With DFT (r2SCAN), we obtain for the recoil ejection of Br from the surface of amorphous HfO2 with 6.7 OH per nm², then modified (OH replaced by Br: 3.3 per nm²) (kick along the outward normal to the Br atom, which has 2 Br-Hf bonds to the surface and lies 2.00 Å below the highest atom, 1.19 nm² cell at 0 K) (remark: a learned potential made the glass) a ⟨d(Br-Hf)⟩ to the surface before the kick of 2.85 Å, a net atomic charge from Bader analysis of the Br atom about to be kicked of -0.65 e and a mean partial charge from Bader analysis on the hafnium attached to it before momentum transfer of 2.54 e.